Formula	Case	Theory	Remark	Result
amorphous In-Zn oxide (In:Zn = 1:5)	In atom (bonded to 5 O; 3.35 Å from the defect) at an O vacancy (charge 0; the missing O was bonded to 4 Zn; nearest metals Zn at 1.5 Å, Zn at 1.8 Å, Zn at 2.0 Å, Zn at 2.4 Å and Zn at 3.2 Å)	r²SCAN	not checked against measurements; a learned potential made the glass; with the core hole its sign may differ	initial-state In 1s core-level binding energy shift relative to the In average in the defect-free film 0.46 eV; initial-state In 1s core-level shift (CLS) from the same atom's binding energy in the pristine structure 0.01 eV
gaseous SnHI	name: hydridoiodotin	ωB97M-V//ωB97X-D3(BJ)	-	Sn-centred 5p character of the orbital holding the additional electron in the structurally relaxed anion 92 %; I-centred 5p character of the orbital holding the additional electron in the structurally relaxed anion 6 %; r.m.s. radius of the attached electron's orbital in the geometry-optimised anion 2.1 Å
SiCl4 adsorbed on AlN(10-10), with one F on each top Al and one H on each top N	coverage 1.08 per nm², intact	RPBE-D3//r2SCAN+rVV10	not checked against measurements	E_ads (negative for stable adsorption) -0.41 eV
monoclinic HfO2	substitutional Ag impurity at the Hf site	HSE06	-	closest silver–oxygen distance, charge state -2 2.05 Å; displacement of Ag from the lattice site in charge state -2 0.48 Å; closest silver–oxygen distance, charge state -3 2.24 Å; displacement of Ag from the lattice site in charge state -3 0.09 Å